DFT results

K₂CuCoH₆ (P3̄m1) by r2SCAN+rVV10 -> calculated minimum direct band gap 1.467 eV
C₅H₈BrIN₂OS (P1̄) by PBEsol+D3(BJ) (remark: doubtful: it includes the strain energy of another functional's geometry) -> ΔH_f -0.3 eV/atom
Mg3CdO4 (Cmmm) by DFT-PBEsol (remark: doubtful) -> orientationally averaged effective hole mass (harmonic average) 0.979 m0
CoAg6Al (P4/mmm) by DFT-PBEsol (remark: not the ground state) -> maximum spin magnetic moment on a single atom 1.630 μ_B
LuSiO (R3̄m) by DFT-r2SCAN -> strong-absorption onset (α = 10 μm⁻¹) 2.094 eV, reflectance R at λ = 589 nm 34.99 %, n at 589 nm 3.831, extinction coefficient k at 589 nm 0.482, n at 193 nm 1.681, extinction coefficient k at 193 nm 1.919
ordered In₀.₅Ga₀.₅Cl₃ (C2) by HSE06+D3 -> average volume per atom 26 A^3/atom
Pb₇Si (P4̄m2) by LAK -> ΔH_f 0.2 eV/atom
Fe₂Ir₅ (Immm) by DFT-PBEsol (remark: not the ground state) -> average volume per atom 13 A^3/atom
HgGaCl₄ (P1̄), uniaxial [100] strain of +2.4% by DFT (LDA) -> average volume per atom 24 A^3/atom
MoGa₂SbO₈ (Cmmm) by WC (remark: not the ground state) -> density of states within about 0.4 eV of the Fermi energy 0.082 states/eV per atom, near-E_F spin polarization 41.12 %, maximum spin magnetic moment on a single atom 0.731 μ_B
LiLa₂FeO₆ (R3̄) by DFT-HSE06 (remark: not the ground state) -> m_e* 1.59 m0
Sn₃PtS₆Se₂ (P3m1) by PET-OMat-S (machine-learned potential) (remark: doubtful: it includes the strain energy of another functional's geometry) -> ΔH_f -0.4 eV/atom
Nb4InGaC2 (P-6m2), -2.4% biaxial strain in the (0001) plane by TM -> density of states within about 0.2 eV of the Fermi energy 0.428 states/eV per atom
CoCu₄Ag₄ (I4/mmm) by SOGGA11 (remark: not the ground state) -> net spin moment 0.2 μ_B/atom
CdCuGe₂P₃As (P1) by MACE-MPA-0 (machine-learned potential) -> lowest optical-branch frequency at the BZ center (negative for an imaginary mode) 58.72 1/cm
ordered Hf₀.₇₅Ti₀.₂₅Fe₂ (R3m) by DFT-PBEsol (remark: doubtful) -> average volume per atom 13 A^3/atom
Ti₂Ga (Cmcm) by DFT-r2SCAN (remark: doubtful: the average over energy may be far from the value at the Fermi level itself, and can even change the other way) -> density of states within about 0.2 eV of the Fermi energy 0.849 states/eV per atom
AgRu₂Al₃In (Amm2) by PET-OMAD-S (machine-learned potential) -> lowest optical-branch frequency at the BZ center (negative for an imaginary mode) 33.46 1/cm
Hf₃Mn₂Co₂ (C2/m) by BEEF-vdW (remark: doubtful: it includes the strain energy of another functional's geometry) -> ΔH_f 0.0 eV/atom
Fe₂CoPd₃Ni₂ (R3m), at 6 gigapascals by DFT-PBEsol -> average volume per atom 12 A^3/atom
2H-silicon by MS0 -> orientationally averaged effective hole mass (harmonic average) 0.310 m0 [experiment: Si (Fd-3m): hole mass 0.49 m_e (300 K)]
ordered NaBa₀.₅Sr₀.₅BO₃ (Cm) by DFT-r2SCAN -> average volume per atom 13 A^3/atom
C20H8O2 (P21/c) by HSE06+D3 -> calculated minimum direct band gap 2.531 eV
MgSnCl6 (R-3) by HSE06+BSE -> E_B of the lowest-lying direct exciton 1.203 eV, energy of the lowest optically active exciton 2.737 eV
CAuClSe (Cmcm) by r2SCAN+D3(BJ) -> m_e* 0.82 m0
ordered Cd₀.₅Hg₀.₂₅Zn₀.₂₅Se₀.₂₅Te₀.₇₅ (Pmm2) by DFT-r2SCAN -> incompressibility 45 GPa
Ca₂N₂S (C2/c) by SevenNet-0 (machine-learned potential) (remark: doubtful) -> ΔH_f -1.2 eV/atom
Pb3Mg2S5 (C2/m) by DFT-HSE06 -> mean Mg-site bond distance (CN = 6) 2.745 Å
HfSTe (P3m1) by rev-vdW-DF2 -> calculated energy band gap 0.0 eV
Li₂ReI₆ (P3̄1m) by rVV10 (remark: not the ground state) -> C44 3.92 GPa, maximum spin magnetic moment on a single atom 2.173 μ_B, Poisson's ratio (Voigt–Reuss–Hill average) 0.292
Na₃PO₄ (trisodium phosphate) (Pnma) by DFT-r2SCAN -> average volume per atom 14 A^3/atom
Sn₃Br₄I₂ (P3̄m1), +1% (0001) biaxial strain by rev-vdW-DF2 (remark: doubtful) -> orientationally averaged effective hole mass (harmonic average) 1.319 m0